PET-MAD-S 1.6 (machine-learned potential) run on C2 N2 Nb3 Ti1 in I4/mmm, No. 139 finished: V/N = 11 Å³/atom
r²SCAN run on Ge2 Mg1 S2 Se1 in I4/mmm, No. 139 finished: V/N = 20 Å³/atom
r²SCAN run on GaAl3N4 in R-3m, +0.75% uniaxial strain along [1-100] finished: V/N = 9 Å³/atom
LDA run on Al1 As2 In3 P2 in Cmm2, No. 35 finished: V/N = 25 Å³/atom